Calculated properties

HfO2 (Pca21), Ti on Hf's site next to Zr on Hf's site, charge -1, spin 1/2, about C1 symmetry, nucleus: Hf with 7 O at 2.05 to 2.26 Å, 3.54 Å from the atom with the most spin
functional: DFT-HSE06
remark: the electron may be partly the host's own
net spin within the atom's Voronoi cell: 0.000 electrons

sinoite (Si2N2O), P_Si-P_Si, charge -1, spin 1/2, about C1 symmetry, nucleus: Si with 1 O at 1.62 Å and 3 N at 1.71 to 1.74 Å, 2.63 Å from the atom with the most spin
functional: r²SCAN on HSE06 geometries
remark: this charge is never the stable one
net spin within the atom's Voronoi cell: 0.017 electrons

ZnO, Cu_Zn-S_O, charge 0, spin 1/2, about Cs symmetry, nucleus: O with 4 Zn at 1.97 to 1.98 Å, 5.4 Å from the atom with the most spin
functional: r²SCAN on HSE06 geometries
net spin within the atom's Voronoi cell: 0.011 electrons

diamond cubic Si (Fd-3m), Bi on Si's site next to Zn on Si's site, charge 0, spin 1/2, about Cs symmetry, nucleus: Si with 4 Si at 2.35 to 2.36 Å, 3.76 Å from the atom with the most spin
functional: PBEsol on HSE06 geometries
remark: probably depends on the cell's size
net spin within the atom's Voronoi cell: 0.025 electrons